Computed values

Compound	Space group	Case	Theory	Result
rhombohedral HfLaN$_{2}$	R$\bar{3}$m	-	r²SCAN	shear modulus 125 GPa; Young's modulus 309 GPa
CsCl-type LiPd	Pm-3m	(110) surface	r²SCAN	work function 3.90 eV
orthorhombic IrO$_{4}$Ru	Cmmm	-	r²SCAN	bulk modulus 285 GPa
monoclinic C$_{3}$Cr$_{2}$V$_{2}$	C2/m	(101) surface plane, no spin	GGA-PBEsol	surface energy 2.44 J/m2